Simulation summary

CaCu$_{4}$Sb$_{2}$ in R$\bar{3}$m, no. 166 was studied in GGA-PBEsol (remark: doubtful: the cell is unstable against strain in DFT), where its elastic constant C11 equals 149.5 GPa, its elastic constant C12 equals 68.16 GPa, its elastic constant C13 equals 46.29 GPa, its elastic constant C33 equals 98.09 GPa and its elastic constant C44 equals -57.26 GPa.

BaZrN2 in I-42d was studied in MACE-MPA-0+D3(BJ) (machine-learned potential), where its elastic constant C11 equals 168.5 GPa, its elastic constant C12 equals 56.96 GPa, its elastic constant C13 equals 64.19 GPa, its elastic constant C33 equals 69.26 GPa and its elastic constant C44 equals 15.07 GPa.

Within MACE-MPA-0 (machine-learned potential), Ti$_{5}$Ir$_{4}$Al in P4/mmm, no. 123 (remark: doubtful: the cell is unstable against strain in DFT) is found to have an elastic constant C11 of 130.3 GPa, an elastic constant C12 of 218.0 GPa, an elastic constant C13 of 150.6 GPa, an elastic constant C33 of 256.9 GPa and an elastic constant C44 of 67.82 GPa.

CaIr2As2 in I4/mmm was studied in PET-MAD-S 1.6 (machine-learned potential) (remark: doubtful: the cell is unstable against strain in DFT), where its elastic constant C11 equals 204.9 GPa, its elastic constant C12 equals 79.93 GPa, its elastic constant C13 equals 59.01 GPa, its elastic constant C33 equals 75.27 GPa and its elastic constant C44 equals -24.59 GPa.

CsNaI$_{2}$ in P4/nmm, no. 129 was studied in GGA-PBEsol (remark: doubtful: the cell is unstable against strain in DFT), where its elastic constant C11 equals -28.82 GPa, its elastic constant C12 equals 54.96 GPa, its elastic constant C13 equals 3.53 GPa, its elastic constant C33 equals 17.72 GPa and its elastic constant C44 equals 1.76 GPa.

YCu3Sb2 in P-3m1 was studied in GGA-PBEsol (remark: doubtful: the cell is unstable against strain in DFT), where its elastic constant C11 equals 173.7 GPa, its elastic constant C12 equals 76.67 GPa, its elastic constant C13 equals 60.11 GPa, its elastic constant C33 equals 120.1 GPa and its elastic constant C44 equals -13.25 GPa.

AuAlSe$_{2}$ in R$\bar{3}$m, no. 166 was studied in PET-OMat-S+D3(BJ) (machine-learned potential), where its elastic constant C11 equals 86.87 GPa, its elastic constant C12 equals 32.70 GPa, its elastic constant C13 equals 42.39 GPa, its elastic constant C33 equals 271.9 GPa and its elastic constant C44 equals -4.72 GPa.

Within PET-OMat-S (machine-learned potential), BiGa$_{2}$Al$_{3}$As$_{6}$ in P3m1, no. 156 is found to have an elastic constant C11 of 98.24 GPa, an elastic constant C12 of 37.20 GPa, an elastic constant C13 of 30.22 GPa, an elastic constant C33 of 111.1 GPa and an elastic constant C44 of -125.3 GPa.